Simulation summary

## MgZnO2 in space group Pmc2₁ doped to 2.6×10²¹ cm⁻³ with Sb on the Mg sublattice (12.5% of sites), ordered-alloy crystal, periodically repeated neutral dopant, fixed undoped r2SCAN cell, mirror-only (m) site, no spin–orbit coupling
r²SCAN results
remark: not checked against measurements; the host is distorted throughout the cell; another form is close in energy, and other methods may prefer it
calculated mean energy of the lowest majority-spin impurity band in the gap (above the valence band edge): 0.50 eV
calculated bottom of the lowest majority-spin impurity band in the gap (above the valence band edge): 0.23 eV
calculated top of the lowest majority-spin impurity band in the gap (above the valence band edge): 0.60 eV
filling of the lowest majority-spin impurity band in the gap: 100 %
share on Sb of the lowest majority-spin impurity band in the gap: 20 %
share on Sb's neighbors of the lowest majority-spin impurity band in the gap: 57 %

## InGaZnO4 (R3m) with Re on 11.1% of the Ga sites (1.4×10²¹ cm⁻³), crystal with Ga and Zn in separate layers, periodic array of neutral dopants, at the undoped r2SCAN lattice, site symmetry m, no spin-orbit coupling
HSE06 on r2SCAN geometries results
remark: not checked against measurements; another form is close in energy, and other methods may prefer it
calculated mean energy of the lowest majority-spin impurity band in the gap (above the valence band edge): 1.41 eV
calculated bottom of the lowest majority-spin impurity band in the gap (above the valence band edge): 1.39 eV
calculated top of the lowest majority-spin impurity band in the gap (above the valence band edge): 1.41 eV
filling of the lowest majority-spin impurity band in the gap: 100 %
share on Re of the lowest majority-spin impurity band in the gap: 66 %
share on Re's neighbors of the lowest majority-spin impurity band in the gap: 22 %